With r2SCAN+rVV10, we obtain for KNdTe₂ (R3̄m, rhombohedral) (remark: without LO-TO splitting) a maximum zone-center phonon frequency (no LO-TO splitting) of 151 cm-1.
With r2SCAN, we obtain for Sr2Mg17 (P63/mmc) (remark: without LO-TO splitting) a maximum zone-center phonon frequency (no LO-TO splitting) of 316 cm-1.
Calculations on fergusonite ErNbO₄ (at a temperature of 300 K) with r2SCAN yield a cubic anharmonicity of the forces at classical thermal amplitudes as a percentage of the harmonic term of 14, a percent 4-phonon contribution to τ⁻¹ of heat-carrying phonons of 7 and a 100 × κC/(κP + κC) of 8.
With r2SCAN, we obtain for Hf2N2Se (P-3m1) (at 300 K) a lattice thermal conductivity κL in the a direction of 19 W/m-K, a κ_lat (b axis) of 19 W/m-K and a lattice thermal conductivity κl in the c direction of 7.8 W/m-K.
With r2SCAN, we obtain for TiSn₃O₈ (Immm, orthorhombic) (at a temperature of 300 K) a lattice thermal conductivity κL in the a direction of 26 W/m-K, a κ_lat (b axis) of 20 W/m-K and a lattice thermal conductivity κl in the c direction of 18 W/m-K.
Calculations on Cs₂Rb₂ZnBi₂ (R3̄m, rhombohedral) (at a temperature of 300 K) with r2SCAN+rVV10 yield a phononic part of the thermal conductivity of 0.46 W/m-K, a kL (no isotope scattering) of 0.46 W/m-K, a κL at 100 nm grain size of 0.39 W/m-K, a thermal diffusivity of the lattice of 0.57 mm²/s, an isochoric heat capacity per unit volume of 0.80 MJ/(m³ K) and a heat-capacity-weighted anharmonic phonon linewidth as a percentage of frequency of 4.9.
Calculations on ThTe₂I₂ (C2/m, monoclinic) with r2SCAN+rVV10 yield a Te–Te nearest-neighbor distance of 2.74 Å and a nearest-neighbour Th–I distance of 3.16 Å.
Calculations on HgCd4O5 (C2/m) with r2SCAN yield a root mean square displacement (RMSD) of Hg along the crystallographic a axis at 298 K of 0.086 Å, an rms displacement of Hg along the b axis at 298 K of 0.090 Å, an rms vibrational amplitude of mercury in the c direction at 298 K of 0.085 Å, a root mean square displacement (RMSD) of Cd along the crystallographic a axis at 298 K of 0.083 Å, an rms displacement of Cd along the b axis at 298 K of 0.085 Å and an rms vibrational amplitude of cadmium in the c direction at 298 K of 0.083 Å.
With r2SCAN, we obtain for Zn₂VO₃(PO₄) (Cm, monoclinic) an energy above the hull (EAH) of 6 meV atom⁻¹, an energy of cohesion of 5.02 eV per atom and a density of 4.33 g/cm³.
With r2SCAN+rVV10, we obtain for (O₂)PdF₅ (P1, triclinic) a magnetization M of 0.12 μB/atom.
With r2SCAN, we obtain for ZnSbF₇ (Imma, orthorhombic) a maximum phonon frequency of 730 cm-1, a zone-center wavenumber νLO of the highest longitudinal mode of 730 cm-1, an average phonon wavenumber of 290 cm-1, a first-moment Debye temperature of 557 K, a largest gap in the vibrational density of states (VDOS) of 77 cm-1 and a zero-point energy of 54.0 meV atom⁻¹.
With r2SCAN+rVV10, we obtain for rock salt LaP a La-projected mean phonon frequency of 112 cm-1 and a P-projected mean phonon frequency of 216 cm-1.